First-principles data

formula & space group & case & theory & remark & result \\
\hline
gas-phase dissociation MoO2EtCl → Mo(O)EtCl + O & - & - & CCSD(T)//ωB97X-D3(BJ) & not checked against measurements; some of this molecule's thresholds have a large triples correction; a ground state's spin is unsure & bond strength (BDE, 0 K) 6.51 eV \\
a-InGaZnO$_{4}$ cooled at a rate of 3 × 10¹² K/s & - & Zn atom (bonded to 4 O at 1.95 to 2.00 Å), defect-free, melt-quenched sample 4 & r2SCAN with semicore states & such values missed their lab check; a learned potential made the glass & ⁶⁷Zn quadrupole coupling C_Q (eQV_zz/h) 10.5 MHz \\
CH$_{3}$CH$_{2}$CH$_{2}$CH$_{2}$ adsorbed on the Co/Si-terminated CoSi(100) surface & - & - & rev-vdW-DF2 & - & closest C(ads)–Si(surf) contact 1.94 Å; C-H bond length of the adsorbed species 1.14 Å; longest C-C bond length in the adsorbate 1.53 Å \\
the gas-phase ligand exchange MoF6 + Zn(C2H5)2 → Mo(C2H5)F5 + Zn(C2H5)F & - & - & PW6B95-D3(BJ)//ωB97X-D3(BJ) & not checked against measurements & reaction enthalpy ΔH$_{r}$ (298 K) -21.5 kJ/mol \\
P42/nmc tetragonal HfO$_{2}$, Yb on 18.8% of cation sites, compensating O vacancies on 4.69% of O sites & - & stress-free, Hf$_{26}$Yb$_{6}$O$_{61}$ SQS supercell, one configuration & PBEsol & not checked against measurements; the tetragonal cell is distorted, and is tetragonal only on average; nearer to cubic than to tetragonal & min(a$_{pc}$, b$_{pc}$, c$_{pc}$) 5.098 Å; intermediate pseudocubic lattice parameter 5.101 Å; longest cell edge in the pseudocubic setting 5.101 Å \\
Rh & Fm$\bar{3}$m, cubic & Rh-site Pd impurity at the 60° dislocation (b = 1/2⟨110⟩), b = 1/2⟨110⟩, ξ ∥ ⟨110⟩, (111) glide plane, defect repeated periodically every 8.0 Å along the line & r2SCAN on PBEsol geometries & this method missed its lab check in other metals & defect–dislocation binding energy, positive for attraction 0.24 eV \\
C at the Σ5 (210)[001] symmetric tilt grain boundary in bcc Mo & - & most stable interstitial site, one solute atom per 0.89 nm² & r2SCAN & this method missed its lab check & E$_{seg}$ vs. interstitial solute in bulk Mo (E$_{seg}$ < 0: segregation favored) -2.31 eV \\
a free-standing (111) film of 2 cation layers cut from polar orthorhombic (Pca21) ZrO2 & - & polar axis c, with 1 × (F⁻ added on the positive face and O replaced by F on the negative face) per 46 Å² cell & r2SCAN+rVV10 & not checked against measurements & surface excess stress parallel to the cell edge of length 7.17 Å (positive values indicate tension) 3.36 N/m; τ$_{⊥}$ (surface stress normal to the 7.17 Å cell edge, tension positive) 2.79 N/m; magnitude of the surface shear stress along the 7.17 Å cell edge 0.07 N/m \\
an O vacancy near the interface of amorphous Hf0.5Zr0.5O2 on amorphous SiO2 & - & 5.6 Å into the amorphous Hf0.5Zr0.5O2 from interface 1, at a site bonded to 3 Zr & HISS & one site in one model; the same calculation in HSE06 missed its lab check & (+1/0) charge transition level above the a-Hf$_{0.5}$Zr$_{0.5}$O$_{2}$ VBM 4.97 eV \\
gas-phase reaction TaMe → Ta + Me & - & - & a collision-limit estimate on CCSD(T)//PBE0-D3(BJ) & not checked against measurements; spin-orbit coupling is treated only roughly & maximum possible log10 k∞ at 200 °C, k∞ in s⁻¹ -7.3; maximum possible log10 k∞ at 300 °C, k∞ in s⁻¹ -3.4; maximum possible log10 k∞ at 400 °C, k∞ in s⁻¹ -0.6 \\
(001)-oriented monoclinic HfO$_{2}$ on amorphous SiO$_{2}$ & - & O atom (bonded to 3 Hf at 2.04 to 2.13 Å; 2.6 Å from the defect's centre; 4.5 Å into the monoclinic HfO2 from the interface) at interstitial H (charge -1; 4.5 Å into the monoclinic HfO2 from the interface) in a stack & PBEsol ΔSCF on HSE06 geometries & atoms' shifts narrowly missed their lab check; one small model of the interface & O 1s core-level shift relative to the mean binding energy inside the defect-free monoclinic HfO$_{2}$ -0.40 eV; O 1s binding energy shift due to initial-state effects, taking as reference the mean line inside the defect-free monoclinic HfO$_{2}$ layer -0.41 eV; O 1s final-state shift relative to the mean line of the defect-free monoclinic HfO$_{2}$ interior 0.01 eV \\
Σ25 (430)[001] symmetric tilt grain boundary in CsCl-type RuAl & - & - & PBEsol + Landauer transport & the same calculation in r2SCAN missed its lab check on pure metals' clean boundaries; may depend on the cell's size; its magnetic state is unsure & AR_↑ 1.62 fΩ m²; spin-down specific resistance 1.62 fΩ m² \\
one F atom replacing one O atom in amorphous In-Ga oxide (In:Ga atomic ratio 2:1) & - & site: O, original bonds: O–Ga 1.87 Å, O–Ga 1.92 Å, O–In 2.24 Å & r2SCAN & a learned potential made the glass; not checked against measurements; one site in one model; may include the glass's own relaxation; in a larger cell the conduction band may take its electrons; includes a lasting rearrangement of the glass & trap depth E$_{c}$ − E$_{t}$ (+1/-1) -0.94 eV \\
clean Cu(100) surface & - & N atom (bonded to 2 C, and to Cu of the surface) of intact adsorbed pyridine, θ = 0.99 nm⁻² & RPBE ΔSCF on r2SCAN+rVV10 geometries & its lab check passed, but had no case like this & N 1s BE (vs. E$_{F}$, one-point calibration to experiment) 398.01 eV \\
4H-SiC(0001), with one H on each top Si atom & - & reaction Si-H* + BuSH → Si-SBu* + H2 (BuSH = butanethiol), 0.98 nm² cell, gas at 10 Pa & transition-state theory on r2SCAN+rVV10 & this method missed its lab check on sticking probabilities; on the hexagonally stacked one of this polytype's two terraces & log₁₀ of the net reaction rate per surface site (s⁻¹) at 150 °C, side reactions ignored -22.2; log₁₀ of the net reaction rate per surface site (s⁻¹) at 250 °C, side reactions ignored -18.0; log₁₀ of the net reaction rate per surface site (s⁻¹) at 350 °C, side reactions ignored -15.2; log₁₀ of the net reaction rate per surface site (s⁻¹) at 450 °C, side reactions ignored -13.2 \\
TiN(111), with a full layer of NH in the places of the next N versus methylated amorphous SiO2 (a model of SiOCH), with 2.8 Si-CH3 and 1.4 OH per nm² & - & initial uptake of bis(ethylcyclopentadienyl)ruthenium with no inhibitor, precursor gas at 10 Pa & transition-state theory on r2SCAN+rVV10 (no better than guessing on published processes) & this method missed its lab check on sticking probabilities; first steps on ideal surfaces, not a film's selectivity; one patch of a glass that a learned potential made; the limits are for a further step that takes 1 s or no time; the slab may have a lower form; this approach missed its lab check on selectivity; uptake on NH-covered TiN may be too low; uptake on SiOCH may be too high & lower limit of log10 of the uptake rate on NH-covered TiN over that on SiOCH (150 °C) -10.7; upper limit of log10 of the uptake rate on NH-covered TiN over that on SiOCH (150 °C) -6.8 \\